Simulation summary

crystal & symmetry & case & method & remark & result \\
\hline
Ir2TaZr & No. 123 & Co-on-Ir substitution (Co_{Ir}), 1/16 substitution & r2SCAN meta-GGA & - & average DOS within approximately ±0.4 eV of the Fermi level 0.674 states/eV per atom \\
Ti8CN4 & No. 166 & neutral Ar interstitial (Ar_{i}), calculated in a cell of 26 atoms & r2SCAN+D3(BJ) & - & average DOS within approximately ±0.4 eV of the Fermi level 0.519 states/eV per atom \\
Cr5S8 & C2/m & - & vdW-DF-C09 & not the ground state & average DOS within approximately ±0.4 eV of the Fermi level 0.467 states/eV per atom; degree of spin polarisation around E_F 39.21 %; maximum atom-resolved spin moment 2.517 μB \\
Ti2Ga & I4/mmm & Sn substituting for Ga, 1 in 9 & HSE06 hybrid DFT & - & average DOS within approximately ±0.4 eV of the Fermi level 0.479 states/eV per atom \\
Cr3Si-type PtTi3 & - & Ca-on-Pt substitution (Ca_{Pt}), 1/8 substitution & DFT-LDA & - & average DOS within approximately ±0.4 eV of the Fermi level 1.287 states/eV per atom \\
cubic CrN & - & Pt-on-Cr substitution (Pt_{Cr}), 1/16 substitution & HSE06 hybrid DFT & not the ground state & average DOS within approximately ±0.4 eV of the Fermi level 0.072 states/eV per atom; degree of spin polarisation around E_F 32.18 %; net magnetic moment of the simulation cell (spin only) 45.91 μB; maximum atom-resolved spin moment 2.753 μB \\
Ti3Mo2C5 & C2/m & - & r2SCAN meta-GGA & - & average DOS within approximately ±0.4 eV of the Fermi level 0.362 states/eV per atom; isotropic shear modulus μ (Hill approximation) 212.8 GPa; Hill Young's modulus E_H 517.3 GPa; Poisson's ratio (Hill) 0.215; speed of sound (longitudinal, polycrystalline) 9.514 km s⁻¹; polycrystalline transverse sound velocity 5.729 km s⁻¹ \\
Ni3Co8 & No. 12 & - & r2SCAN+rVV10 & - & average DOS within approximately ±0.4 eV of the Fermi level 0.835 states/eV per atom; degree of spin polarisation around E_F -68.75 %; maximum atom-resolved spin moment 1.979 μB \\
Ni6PtMn5 & No. 47 & - & r2SCAN meta-GGA & doubtful: it relaxed to a cell whose proportions differ from the given one's by over 8% & average DOS within approximately ±0.4 eV of the Fermi level 0.571 states/eV per atom; degree of spin polarisation around E_F -41.93 %; maximum atom-resolved spin moment 3.808 μB \\
InHf4N & No. 10 & Sn-on-Hf substitution (Sn_{Hf}) (site 3 of 5), Sn doping level: 12.5% & DFT (PBEsol) & doubtful: the average over energy may be far from the value at the Fermi level itself, and can even change the other way & average DOS within approximately ±0.4 eV of the Fermi level 0.564 states/eV per atom \\
Al2Cu3Y & No. 63 & Lu-on-Y substitution (Lu_{Y}), 1/4 substitution & r2SCAN meta-GGA & - & average DOS within approximately ±0.4 eV of the Fermi level 0.393 states/eV per atom \\
AuBa8N2 & No. 12 & Sr-on-Ba substitution (Sr_{Ba}) (6-fold site), Sr doping level: 12.5% & r2SCAN meta-GGA & - & average DOS within approximately ±0.4 eV of the Fermi level 0.812 states/eV per atom \\